hybrid DFT (HSE06) gives Ni2Ag3 (space group I4/mmm) (remark: doubtful: the cell isn't fully relaxed) a magnetic moment of 0.39 μB/atom.